rhombohedral Ga2Li2Pt (R-3m); DFT-r2SCAN; Pt-site Vzz: 5.95 ×10²¹ V/m²; EFG asymmetry (Pt): 0.00